DFT results

1. Ge–Ge bond rupture on HF2⁻ attack in aqueous medium (germanium represented by the cluster GeH2F–GeH3), 1 M etchant, 3 more waters treated explicitly, associative channel: ωB97M-V/C-PCM//B3LYP-D4 (remark: this method missed its lab check; the change with temperature is unreliable; ωB97M-V's barriers for Ge and SiGe are far above those from measured etch rates) log10 of the Eyring rate per bond in s⁻¹ (80 °C, 1 mol/L of etchant) -7.3
2. AlHI2 adsorbed on Al-terminated γ-TiAl(110): detailed balance with unit sticking on optB88-vdW//rev-vdW-DF2 (remark: the same calculation in rev-vdW-DF2 missed its lab check on binding energies) log10 of the desorption rate constant in s⁻¹ (200 °C) -5.6, log10 of the desorption rate constant in s⁻¹ (300 °C) -1.6, log10 of the desorption rate constant in s⁻¹ (400 °C) 1.2
3. non-crystalline In–Ga–Zn oxide with [In]:[Ga]:[Zn] = 4:1:1, In atom (bonded to 5 O; 2.42 Å from the defect) at an O vacancy (charge +2; the missing O was bonded to 3 In and 1 Ga; nearest metals In at 2.2 Å, Ga at 2.2 Å, In at 2.4 Å, In at 2.7 Å and Zn at 3.0 Å): r2SCAN (remark: not checked against measurements; a learned potential made the glass; includes a lasting rearrangement of the glass; without the cell's charged background, about 0.2 eV higher per unit of positive charge; with the core hole its sign may differ) initial-state In 1s binding-energy shift (relative to its element's mean in the defect-free film) 0.46 eV, initial-state In 1s binding-energy shift (relative to the same atom without the defect) 0.51 eV
4. BN [F-43m], interstitial Cr, with the pure elements as reservoirs: HSE06 (remark: a lower state may be missing; a hybrid suits this metal reservoir poorly; not checked against measurements) formation energy with Fermi level at valence band top (charge -2) 24.80 eV
5. amorphous indium-gallium oxide (1:5 In:Ga), O atom (neighbours Ga at 1.85 Å (which has 2 O), Ga at 1.88 Å (5 O), Ga at 1.93 Å (5 O); 3.0 Å from the defect) at an O vacancy holding one H (charge 0; as H on metal; the missing O was bonded to 3 Ga; nearest metals Ga at 1.8 Å, Ga at 2.1 Å, Ga at 2.3 Å, Ga at 3.2 Å and Ga at 3.3 Å): r2SCAN (remark: a learned potential made the glass; it may ionize in a larger cell; this form is never the stable one in HSE06) net s spin on the atom (in its PAW sphere) 0.008 electrons, net p spin on the atom (in its PAW sphere) 0.050 electrons
6. GaAs [F-43m], recoiling As atom, single 10.9 eV recoil event, 4 Ga nearest neighbours, 144-atom supercell at 0 K, initial velocity ~3° from [-1-1-1] and 3° from the vector to one of those neighbours, aimed to miss the Ga atom 2.5 Å ahead by 0.1 Å: r2SCAN molecular dynamics number of vacant As sites left 0.00, number of vacant Ga sites left 1, number of atoms left out of place (interstitial, shifted or on another element's site) 1, number of atoms that took a like atom's site 0.00, final distance of the struck atom from its site 0.2 Å
7. Ta4AlC3 [P6_3/mmc], cell and coordinates from the r²SCAN meta-GGA: r2SCAN with spin–orbit coupling + Boltzmann transport with a constant mean free path (remark: the same calculation in r2SCAN missed its lab check) apparent carrier density from the size of the mean Hall coefficient at 295 K 1.23 ×10²² cm⁻³, Hall mobility at 295 K per nm of mean free path 2.54 cm²/(V s)
8. the gas-phase dissociation InMe(NEtMe) → In(NEtMe) + CH3: r2SCAN-D4//ωB97X-D3(BJ) (remark: not checked against measurements) bond dissociation energy at 0 K 0.74 eV
9. rhombohedral YOF [R-3m], Ti(Y) center: r2SCAN with HSE06 band edges (remark: this method missed its lab check) highest stable charge 1 e, lowest stable charge -1 e
10. amorphous gallium-zinc oxide (5:1 Ga:Zn), O atom (bonded to 2 Ga and 1 Zn; 3.03 Å from the defect) at an O vacancy holding one H (charge +1; as H on metal; the missing O was bonded to 2 Ga and 2 Zn; nearest metals Ga at 1.9 Å, Zn at 2.0 Å, Zn at 2.3 Å, Ga at 2.4 Å and Ga at 3.2 Å): r2SCAN (remark: not checked against measurements; a learned potential made the glass; without the cell's charged background, about 0.2 eV higher per unit of positive charge; with the core hole its sign may differ) initial-state O 1s binding-energy shift (relative to its element's mean in the defect-free film) -0.57 eV, initial-state O 1s binding-energy shift (relative to the same atom without the defect) 0.32 eV
11. CaAuIn [Pnma], r²SCAN geometry, b < a < c setting: r2SCAN product ρλ of resistivity and mean free path (constant mean free path, along a) 31.2 ×10⁻¹⁶ Ω m², product ρλ of resistivity and mean free path (constant mean free path, along b) 17.4 ×10⁻¹⁶ Ω m², product ρλ of resistivity and mean free path (constant mean free path, along c) 19.7 ×10⁻¹⁶ Ω m², product ρλ of resistivity and mean free path (constant mean free path, from the conductivity's mean over directions) 21.4 ×10⁻¹⁶ Ω m²
12. a-InGaZnO4 at a low density of 5.53 g/cm³, O atom (bonded to 2 In and 2 Ga; 2.81 Å from the defect) at an O vacancy (charge 0; the missing O was bonded to 3 In and 1 Ga; nearest metals In at 1.7 Å, Ga at 1.8 Å, In at 2.4 Å, In at 2.6 Å and Zn at 3.3 Å): LAK on r2SCAN geometries (remark: such values missed their lab check; a learned potential made the glass) quadrupole coupling C_Q of ¹⁷O 3.06 MHz
13. α-cristobalite SiO2(101) with 4.9 single silanols per nm², C atom (in C11H13Hf; bonded to H, 2 C and Hf; one of 10 alike) of the adsorbed product of the step O-H* + HfCp2Me2 → O-Hf(C5H5)2Me* + CH4, coverage 0.61 per nm²: HSE06 ΔSCF on r2SCAN+rVV10 geometries (remark: its lab check passed, but had no case like this; the product may have lower forms) core-level C 1s binding energy (from the vacuum level of the adsorbate-free surface, calibrated to one measured line) 290.25 eV
14. splitting of Al(CH3)Cl2* into co-products AlCl2* and CH3* on the (0001) face of cobalt: harmonic transition-state theory on optB88-vdW//rev-vdW-DF2 (remark: the same calculation in rev-vdW-DF2 missed its lab check on barriers; no saddle, as the path falls straight to the products; a reactant or product has no intact minimum) log10 of the backward rate constant in s⁻¹ (300 °C, per site at unit coverages) 9.2
15. reaction Ti(CH3CH(CH3)O)3(NH3)* → Ti(CH3CH(CH3)O)3* + NH3* on N/Ti-terminated TiN(100): r2SCAN+rVV10//rev-vdW-DF2 (remark: this method puts whole depositions too far uphill) reaction energy (each species adsorbed separately) 0.23 eV
16. Si(111) with a monolayer of H (one on each outermost Si atom), etch step (*Si)GeH2F + HF(g) + H2O(g) → *SiH + GeH2F2(g) + H2O(g) (HF breaking the last Ge-Si back bond, with H2O as the proton's relay), simulation cell of 1.15 nm²: r2SCAN+rVV10 lower bound on the transition state's imaginary frequency 1049 cm-1
17. Al(C2H5)(hfac) adsorbed on Al-terminated θ-CuAl2(001), hfac: hexafluoroacetylacetonate: RPBE//rev-vdW-DF2 (remark: the same calculation in rev-vdW-DF2 missed its lab check) formation energy (against Al(s), CH4(g), H2O(g), HF(g) and H2(g)) 10.53 eV
18. encounter complex in the gas-phase silyl-transfer reaction between ScCl3 and SiH4 yielding Sc(SiH3)Cl2 and HCl, 2S+1 = 1: ωB97X-D3(BJ) H-Cl distance (bond that the reaction forms) 3.18 Å, H-Cl Mayer bond order (bond that the reaction forms) 0.00
19. gas-phase reaction SbH2(NEt2) → SbH3 + EtN=CHMe: PBE0-D3(BJ) (remark: not checked against measurements) activation enthalpy at 298 K (one step) 249.2 kJ/mol, activation entropy at 298 K and 1 bar (one step) -3 J/(mol K)
20. Mo(CO)* on N-precovered Mo(321), 10.8 N nm⁻², in-plane cell area 1.11 nm²: rev-vdW-DF2 (remark: the surface itself rearranges; the layer has a lower arrangement that the search missed; the search may have missed a lower arrangement of the layer) shortest bond from adsorbate Mo to surface Mo 2.69 Å, Mo-C bond length within the adsorbate 2.04 Å, C-O bond length within the adsorbate 1.16 Å
21. C at the coincidence-site interface formed by Ru(0001) and WC-structure TaN(0001) with Ta termination, solute coverage 1 atom per 1.01 nm², 16:13 coincidence cell, 13.9° rotation, TaN strained 2.2% and 2.2%: RPBE (remark: the same calculation in r2SCAN missed its lab check; an idealized interface, with no sites tried inside the TaN; the conductor would break within itself first) Rice-Wang change in the work of separation per solute atom (negative if embrittling) (solute on the TaN fracture surface) -0.10 eV
22. Ce-doped t-HfO2 (P42/nmc) at 12.5% of cation sites, with dopants filling successive neighbouring cation planes perpendicular to the polar-phase c axis, no external stress, supercell composition Hf28Ce4O64: HSE06 on r2SCAN+rVV10 geometries (remark: not checked against measurements; the tetragonal cell is distorted, and is tetragonal only on average) highest filled level relative to the polar Pca21 phase's (aligned at the anions) -0.09 eV, lowest empty level relative to the polar Pca21 phase's (aligned at the anions) -0.19 eV
23. clean CoSi2(111) with the surface stacking sequence Si/Co/Si, C atom (bonded to O and W, and to 2 Si and Co of the surface) of intact adsorbed W(CO)6, θ = 0.91 nm⁻²: r2SCAN on r2SCAN+rVV10 geometries (remark: partly dissociated, with a bond stretched by over 18%; at best metastable, as a reacted form is lower) Bader charge of C (ground state) -0.55 e, Bader charge of C (with the core hole, counting its charge) -0.94 e, adsorbate's gain of Bader electrons with the core hole (which overstates the charge transfer) 0.98
24. tetragonal rutile SnO2, F(O) center, 1×10²⁰ cm⁻³ of defects in the +1 charge state, neglecting phonon-carrier scattering: HSE06 (partly with r2SCAN force constants) + T-matrix and Boltzmann transport (remark: the same calculation in r2SCAN missed its lab check on dopants that give free carriers; the defect's scattering is probably a little low) mean phonon-defect scattering rate (1.5 THz) 0.21 ns⁻¹, mean phonon-defect scattering rate (2 THz) 0.87 ns⁻¹, mean phonon-defect scattering rate (3 THz) 8.6 ns⁻¹, mean phonon-defect scattering rate (4 THz) 15 ns⁻¹, mean phonon-defect scattering rate (6 THz) 34 ns⁻¹, mean phonon-defect scattering rate (8 THz) 47 ns⁻¹
25. amorphous indium-zinc oxide (1:1 In:Zn), O atom (neighbours Zn at 2.00 Å (which has 4 O), Zn at 2.04 Å (4 O), In at 2.11 Å (5 O), In at 2.29 Å (5 O)), defect-free, melt-quenched sample 4, broadened by 1 eV, energy scale aligned to the experimental peak of ZnO: LAK with a full core hole on r2SCAN geometries (remark: not checked against measurements; a learned potential made the glass) peak cross-section of the O K-edge absorption (1st of 3 peaks) 0.98 Mb, peak cross-section of the O K-edge absorption (2nd of 3 peaks) 0.64 Mb, peak cross-section of the O K-edge absorption (3rd of 3 peaks) 0.55 Mb
26. HfRuSb [F-43m], cell and coordinates from the r²SCAN meta-GGA: LAK + Boltzmann transport with a constant mean free path (remark: not checked against measurements) transverse orbital magnetoresistance Δρ/ρ (averaged over three axes, with field times mean free path at 100 T nm) 0.48 %, transverse orbital magnetoresistance Δρ/ρ (averaged over three axes, with field times mean free path at 1000 T nm) 20 %, longitudinal orbital magnetoresistance Δρ/ρ (averaged over three axes, with field times mean free path at 100 T nm) 0.35 %, longitudinal orbital magnetoresistance Δρ/ρ (averaged over three axes, with field times mean free path at 1000 T nm) 14 %
27. gas-phase protolysis Ir(MeCp)(cod) + HCOOH → Ir(HCOO)(cod) + MeCpH, MeCpH: 1-methylcyclopentadiene, cod: 1,5-cyclooctadiene: transition-state theory with Eckart tunneling on ωB97M-V//ωB97X-D3(BJ) (remark: this method missed its lab check on rates; part of the path wasn't followed, so the barrier may be higher) log10 of the rate constant in cm³ molecule⁻¹ s⁻¹ (100 °C, high-pressure limit) -31.3, log10 of the rate constant in cm³ molecule⁻¹ s⁻¹ (200 °C, high-pressure limit) -28.0, log10 of the rate constant in cm³ molecule⁻¹ s⁻¹ (300 °C, high-pressure limit) -25.8, log10 of the rate constant in cm³ molecule⁻¹ s⁻¹ (400 °C, high-pressure limit) -24.2
28. ordered Hf0.5Zr0.5O2 [P-1], Pb(Hf) center, alloy with ordered site occupancies: r2SCAN with HSE06 band edges (remark: spin-orbit coupling matters here, and is left out; the host's gap may be too narrow; the carriers probably lie mostly on the host's atoms) transition level above valence band (0/-2) 3.03 eV, transition level below conduction band (0/-2) 2.35 eV
29. anatase TiO2:Al (2 Al replacing Ti, 1 O vacancy, 24-formula-unit cell), lowest-energy arrangement identified, zero stress, space group P2/m, ideal anatase cell setting with a ≤ b: LDA (remark: not checked against measurements) lattice constant a 3.710 Å, lattice constant b 3.768 Å, lattice constant c 9.515 Å, volume per formula unit 33.25 Å³, largest deviation of a cell angle from 90° 0.3 degrees
30. antipolar HfO2, orthorhombic, SG 61 (Pbca), pinned to the (011) surface mesh of the polar phase at +3% biaxial strain, own lowest-energy film orientation: LDA (remark: not checked against measurements) calculated band gap 4.14 eV
31. wz-AlN with La on 25% of all cation sites, added plane by plane to adjacent (0001) layers, no external stress, supercell composition Al36La12N48: r2SCAN+rVV10 (remark: not checked against measurements) lattice constant a 3.262 Å, lattice constant c 5.474 Å
32. α-LiBi, Fuchs–Sondheimer p = 0, no grain-boundary scattering, averaged over orientations: RPBE + a Boltzmann size-effect model (remark: not checked against measurements; its bulk resistivity comes from a calculation that missed its lab check) square-wire resistivity at 295 K (5 nm wide) 37.7 μΩ cm, square-wire resistivity at 295 K (10 nm wide) 25.5 μΩ cm, square-wire resistivity at 295 K (20 nm wide) 19.5 μΩ cm, square-wire resistivity at 295 K (50 nm wide) 16.2 μΩ cm